## SiSTe (space group P21/c)
r²SCAN+D3(BJ) results
volume: 29 Å³ per atom